DFT results

4H-SiC, Si-site Mo, 4H polytype, quasi-cubic (k) Si site, neutral, 2 unpaired electrons, 1e20 defects/cm³, 300 K, relaxation-time approximation / HSE06 (partly with r²SCAN force constants) + T-matrix and Boltzmann transport (remark: the same calculation in r2SCAN missed its lab check; leaves out scattering by the defect's spin or reorientation; from a small supercell, whose images affect the defect strongly) / frequency below which phonons contribute 50% of κL: 2.6 THz / phonon mean free path Λ corresponding to a normalized cumulative thermal conductivity of 50%: 890 nm